With PBEsol, we obtain for Ca4LaY3Zn4 [Cm, No. 8] (remark: doubtful: it relaxed to a cell whose proportions differ from the given one's by over 8%) a volume of 27.4 A^3/atom. With SCAN+rVV10, we obtain for Ta5Rh [P4/mmm] (-1% biaxial strain in the (001) plane) a volume of 16.6 A^3/atom.